Simulation summary

[Cr(H$_3$SiO$_4$)(H$_2$O)$_5$]²⁺ in aqueous solution, octahedral, quartet, ligand bound by 1 O, protonated at O ×3; ligand, in any protonation state: silicate / ωB97M-V/SMD//B3LYP-D4 with no outer waters / WBI between Cr and the ligand's donor O: 0.60 / min. Cr–O(aqua) Wiberg bond order (WBO): 0.29 / greatest Cr–O$_w$ Wiberg index among the water ligands: 0.35